With DFT-r2SCAN, we obtain for GaBNP [P3m1] (external pressure of 4 GPa) a lowest optical phonon at the zone centre (negative if imaginary) of 170.8 cm⁻¹, a mean lattice thermal conductivity at 300 K of 163.0 W/(m K), a lattice thermal conductivity across the c axis at 300 K of 188.6 W/(m K), a lattice thermal conductivity along the c axis at 300 K of 111.8 W/(m K) and a mean lattice thermal conductivity at 300 K with a single isotope of each element of 175.9 W/(m K).

With TASK, we obtain for BeCdGe2As4 [I-4] (in the unit cell of BeCdSi2As4) a calculated smallest direct gap of 1.367 eV.

Calculations on ordered In0.5Al0.5N [P3m1] (biaxially strained by +1% in the (11-20) plane) with DFT-r2SCAN yield an energy relative to the unstrained cell of 2.595 meV/atom and a mean in-plane stress, positive in tension of 3.325 GPa.

Calculations on SrMgAl4 [Cmmm] with BEEF-vdW yield a volume of 22 Å³ per atom.

With r2SCAN+D3(BJ), we obtain for Ba3CdSn2O8 [Pm] a hole mass (harmonic mean over directions) of 2.264 m_e.

Calculations on K2InH5 [P4/mmm] with DFT-PBEsol yield an elastic Debye temperature of 266.5 K.

With r2SCAN+D3(BJ), we obtain for ordered SnS0.5Se0.5Te [P3m1] (biaxially strained by -2% in the (0001) plane) a lowest optical phonon at the zone centre (negative if imaginary) of 22.33 cm⁻¹.

Calculations on ordered Cd0.5Hg0.5SbAs [Pm] with PET-OMat-S (machine-learned potential) (remark: doubtful: it relaxed to a cell whose proportions differ from the given one's by over 8%) yield a volume of 29 Å³ per atom.